Simulation summary

With BEEF-vdW on rescaled rev-vdW-DF2 geometries, we obtain for one phosphorus atom incorporated on the iridium sublattice of IrSi at 0.6 Å below the silicon-terminated (011) face (lattice constants ordered b < a < c, phosphorus displaced from the site upon relaxation) (remark: the same calculation in rev-vdW-DF2 missed its lab check on pure metals) a substitution energy E_sub with PH3 gas minus 3/2 H2 as the P reservoir and solid Ir as the Ir reservoir of 0.83 eV.